- FePt<sub>2</sub>Ni(100) slab in I-4m2, 3.7 Å film: HISS D(E) averaged from about 0.2 eV below to about 0.2 eV above E<sub>F</sub> 0.308 states/eV per atom, largest atomic spin magnetic moment 3.574 μB
- Ga<sub>4</sub>Te<sub>2</sub>SeS, neutral V<sub>Ga</sub> defect (site 6 of 8) in a sheet, 32-atom cell, from the pure elements: SevenNet-l3i5 (machine-learned potential) defect formation enthalpy ΔH<sub>f</sub> 1.69 eV
- VPtS<sub>2</sub>Se<sub>2</sub> in C2/m: rVV10 lowest zone-centre optic mode frequency (negative when imaginary) 62.27 cm^-1
- monoclinic HgMg₂SeSTe in Cm: r2SCAN+D3(BJ) hole eff. mass (directional harmonic avg.) 0.248 m0
- Sc<sub>3</sub>Ni<sub>4</sub>Ge<sub>4</sub> in Immm, neutral V<sub>Sc</sub> defect (6-fold site), 33-atom cell: hybrid DFT (HSE06) (remark: doubtful: the average over energy may be far from the value at the Fermi level itself, and can even change the other way) D(E) averaged from about 0.4 eV below to about 0.4 eV above E<sub>F</sub> 0.359 states/eV per atom
- pyrite-type SiN<sub>2</sub>(110) slab, 7.9 Å film: DFT (r2SCAN) electron affinity χ 4.87 eV
- ZrPtIn5 in P4/mmm, neutral In vacancy (11-fold site), 28-atom cell: DFT-PBEsol D(E) averaged from about 0.4 eV below to about 0.4 eV above E<sub>F</sub> 0.429 states/eV per atom
- Ba2SrIn2As2P2 in Cm: DFT (r2SCAN) ΔH<sub>f</sub> -1.02 eV atom⁻¹
- Sc<sub>2</sub>Ru<sub>3</sub>Al(100) slab in Cmmm, 8.7 Å film: hybrid DFT (HSE06) (remark: doubtful) D(E) averaged from about 0.2 eV below to about 0.2 eV above E<sub>F</sub> 0.418 states/eV per atom
- InNbO<sub>3</sub> in R-3, 2D sheet, 1 layer: hybrid DFT (HSE06) electron affinity χ 2.85 eV
- Nb<sub>2</sub>VPd<sub>9</sub> in P4/mmm, neutral vanadium on the niobium site, 24-atom cell: r2SCAN+D3(BJ) D(E) averaged from about 0.4 eV below to about 0.4 eV above E<sub>F</sub> 0.542 states/eV per atom, spin polarization near the Fermi level 56.70 %
- HfZr<sub>3</sub>NbN<sub>5</sub>(110) slab in I4mm, 9.0 Å film: DFT-PBEsol (remark: doubtful: the cells may differ in a second way, such as a distortion that only some of them made, so their differences needn't come from the stated change) D(E) averaged from about 0.2 eV below to about 0.2 eV above E<sub>F</sub> 0.322 states/eV per atom
- BaLaMn2S5 in P4/mmm, neutral S-on-Mn antisite, 36-atom cell: DFT-PBEsol (remark: not the ground state) D(E) averaged from about 0.4 eV below to about 0.4 eV above E<sub>F</sub> 0.252 states/eV per atom, spin polarization near the Fermi level 38.65 %, total magnetic moment per cell 26.9 μB, largest atomic spin magnetic moment 3.579 μB
- ScPdNi<sub>4</sub> in F-43m, neutral Pd<sub>Ni</sub> defect, 24-atom cell: TM D(E) averaged from about 0.4 eV below to about 0.4 eV above E<sub>F</sub> 1.186 states/eV per atom
- MoSeTe in Pnnm: rVV10 (remark: without LO-TO splitting) highest optical phonon frequency at Γ 303 cm^-1
- InGaAlAs3 in P3m1, (11-20) surface, 8.2 Å film: DFT (r2SCAN) surface energy 0.65 J m⁻²